DFT results

With LDA, we obtain for MgSe₆Zn₅ [P3m1] an electron effective mass of 0.11 mₑ.
With r2SCAN+rVV10, we obtain for BiAlSe3 [R3m] an electron effective mass of 0.30 mₑ.
Calculations on Cs3Ga3Sb2AsH3 [R3] with r2SCAN yield an electron effective mass of 0.09 mₑ.
With r2SCAN, we obtain for Cl₈MgZn₃ [C2] an electron effective mass of 0.47 mₑ.